| Compound | Space group | Case | Method | Remark | Highest-frequency Γ mode without LO–TO splitting [cm^-1] |
|---|---|---|---|---|---|
| BrCs2IO8 | I-4m2 | ε_biax = +1.5% in the (001) plane, all other strains zero | r2SCAN+D3(BJ)-ATM | without LO-TO splitting | 890 |
| C3GeSn4 | I-42m | - | PBEsol | without LO-TO splitting | 574 |
| CrHf2Mn3 | R-3m | +1.5% strain along the [1-100] axis, no transverse cell relaxation | r2SCAN | doubtful; without LO-TO splitting | 337 |
| ordered Mg0.25Hg0.75S | P-43m | - | LDA | without LO-TO splitting | 339 |
| AlB2N3 | Cmc21 | at 12 gigapascals | r2SCAN | without LO-TO splitting | 1164 |
| Sb3AlNAs3 | Cm | - | r2SCAN | doubtful: it relaxed to a cell whose proportions differ from the given one's by over 8%; without LO-TO splitting | 687 |
| Co4NbSc | F-43m | +1% (110) biaxial strain | PET-OMat-S (machine-learned potential) | without LO-TO splitting | 325 |
| CsIn2KO2 | Cm | - | MACE-MPA-0 (machine-learned potential) | without LO-TO splitting | 318 |
| AlMgZr2 | P4/mmm | - | PBEsol | without LO-TO splitting | 316 |
| Cs3H4KPt2 | P-4m2 | - | PET-OMAD-S (machine-learned potential) | without LO-TO splitting | 1994 |
| As4GeHg2Sn | I-42m | - | SevenNet-0 (machine-learned potential) | without LO-TO splitting | 209 |
| α-IrV | - | uniaxial strain ∥ [100]: -1.5% | SevenNet-l3i5 (machine-learned potential) | doubtful: it relaxed to a cell whose proportions differ from the given one's by over 8%; without LO-TO splitting | 265 |